Simulation summary

DFT (PBEsol) run on Al (Fm-3m), B step (close-packed, with a triangular microfacet) on the (111) surface, unreconstructed, one layer high, from the vicinal (331) surface with terraces 5.7 Å wide finished: reduction in step energy per period due to relaxation = 27 meV, number of extra broken bonds per step period relative to the terraces (3.41 Å cutoff) = 2, unit cell length along the step edge = 2.84 angstrom, height difference between adjacent terraces = 2.32 angstrom